Simulation summary

According to r²SCAN, VIr2Te3Se3 in Cm has a net magnetization of 0.21 μ_B/atom.
At the r2SCAN+rVV10 level, Mn<sub>2</sub>NiRhSe<sub>8</sub> in C2/m (remark: not the ground state) shows a net magnetization of 0.47 μ_B/atom.
At the GGA-PBEsol level, the (100) surface of FeIr<sub>2</sub>W in I4/mmm (3.8 Å thick) shows a net magnetization of 0.64 μ_B/atom.
According to GGA-PBEsol, a (0001) film of MgFe6Ge4 (about 13 Å thick (on the ordered crystal's own axes), with Si for the outermost Ge) has a net magnetization of 0.88 μ_B/atom.
At the optB86b-vdW level, the (001) surface of Si<sub>6</sub>V<sub>2</sub>W in C222 (12.7 Å thick) shows a net magnetization of 0.12 μ_B/atom.
At the GGA-PBEsol level, the (001) surface of pyroxene CoGe<sub>2</sub>O<sub>6</sub>Sr (10.5 Å thick) shows a net magnetization of 0.30 μ_B/atom.
According to HSE, the (10-10) surface of HfMnSb<sub>2</sub> in P-3m1 (3.4 Å thick) has a net magnetization of 0.74 μ_B/atom.
According to r²SCAN, the (100) surface of CoNi5 in Cmmm (10.4 Å film) has a net magnetization of 0.92 μ_B/atom.